Ga3AlP4 in #215, Pd(Ga), an ordered alloy by r2SCAN with HSE06 band edges (remark: such peaks were too low in GaN) -> PL peak position for radiative electron capture by the 0 charge state 1.01 eV
GaAl3P4 in #215, Mo(i), an ordered alloy by r2SCAN with HSE06 band edges (remark: a lower state may be missing; such peaks were too low in GaN) -> PL band maximum ħω_max for radiative capture of a VBM hole in charge state 0 0.98 eV